At the transition-state theory with Eckart tunneling on ωB97M-V//ωB97X-D3(BJ) level, the gas-phase ligand-exchange reaction Ni(CH2CHCH2)2 + AlH3 → NiH(CH2CHCH2) + AlH2(CH2CHCH2) (remark: not checked against measurements; in ωB97M-V at 300 °C it's limited by the products' separation, so only an upper bound; overstated, as the saddle lies below the reactants; the pair may be trapped as a complex) shows a common logarithm of the high-pressure limiting rate coefficient in cm³ molecule⁻¹ s⁻¹ at 100 °C of -22.2, a common logarithm of the high-pressure limiting rate coefficient in cm³ molecule⁻¹ s⁻¹ at 200 °C of -18.9, a common logarithm of the high-pressure limiting rate coefficient in cm³ molecule⁻¹ s⁻¹ at 300 °C of -16.7 and a common logarithm of the high-pressure limiting rate coefficient in cm³ molecule⁻¹ s⁻¹ at 400 °C of -15.2.
According to transition-state theory with Eckart tunneling on PBE0-D3(BJ)//ωB97X-D3(BJ), the gas-phase ligand-exchange reaction MoO2I2 + SiH(CH3)3 → MoH(O)2I + SiI(CH3)3 (remark: not checked against measurements) has a common logarithm of the high-pressure limiting rate coefficient in cm³ molecule⁻¹ s⁻¹ at 100 °C of -25.2, a common logarithm of the high-pressure limiting rate coefficient in cm³ molecule⁻¹ s⁻¹ at 200 °C of -23.1, a common logarithm of the high-pressure limiting rate coefficient in cm³ molecule⁻¹ s⁻¹ at 300 °C of -21.7 and a common logarithm of the high-pressure limiting rate coefficient in cm³ molecule⁻¹ s⁻¹ at 400 °C of -20.6.
According to transition-state theory with Eckart tunneling on PBE0-D3(BJ)//ωB97X-D3(BJ), the gas-phase ligand exchange WF6 + SiH(CH3)3 → WHF5 + SiF(CH3)3 (remark: not checked against measurements; part of the path wasn't followed, so the barrier may be higher) has a common logarithm of the high-pressure limiting rate coefficient in cm³ molecule⁻¹ s⁻¹ at 100 °C of -25.6, a common logarithm of the high-pressure limiting rate coefficient in cm³ molecule⁻¹ s⁻¹ at 200 °C of -23.2, a common logarithm of the high-pressure limiting rate coefficient in cm³ molecule⁻¹ s⁻¹ at 300 °C of -21.7 and a common logarithm of the high-pressure limiting rate coefficient in cm³ molecule⁻¹ s⁻¹ at 400 °C of -20.5.
At the transition-state theory with Eckart tunneling on CCSD(T)//ωB97X-D3(BJ) level, the gas-phase protolysis BCl3 + CH3OH → BCl2OCH3 + HCl (remark: the same calculation in ωB97M-V missed its lab check on rates) shows a common logarithm of the high-pressure limiting rate coefficient in cm³ molecule⁻¹ s⁻¹ at 100 °C of -17.7, a common logarithm of the high-pressure limiting rate coefficient in cm³ molecule⁻¹ s⁻¹ at 200 °C of -16.9, a common logarithm of the high-pressure limiting rate coefficient in cm³ molecule⁻¹ s⁻¹ at 300 °C of -16.3 and a common logarithm of the high-pressure limiting rate coefficient in cm³ molecule⁻¹ s⁻¹ at 400 °C of -15.9.